formula  case  theory  remark  adsorption energy for molecular (undissociated) adsorption, negative if favourable [eV]
pristine TiN(100)  tricarbonyl(1,3-cyclohexadiene)ruthenium adsorbed on a full inhibitor layer of trimethoxy(propyl)silane (bound by Si(nPr)(OMe)3 → SiC5H13O2* + CH3O*; 1.7 per nm²), less one molecule per cell,, 1.78 nm² of surface per supercell  rev-vdW-DF2//r2SCAN+rVV10  not checked against measurements  -0.64
amorphous HfO2 with 6.7 OH per nm²  HfCl4 adsorbed on a full inhibitor layer of 1,2-ethanedithiol (bound by ethanedithiol + OH* → C2H5S2* + H2O; 3.3 per nm²), less one molecule per cell,, 1.19 nm² cell  optB88-vdW//r2SCAN+rVV10  not checked against measurements; one patch of a glass that a learned potential made  -1.32
a-SiO2 slab with 4.1 surface OH per nm²  MoCl5 adsorbed on a full inhibitor layer of octylphosphonic acid (bound by OctPO3H2 + OH* → PC8H18O3* + H2O; 4.1 per nm²), less one molecule per cell,, 1.45 nm² of surface per supercell  HSE06-D3(BJ)//r2SCAN+rVV10  not checked against measurements; one patch of a glass that a learned potential made; the reference layer relaxed to a lower form; the slab has a lower form  -0.87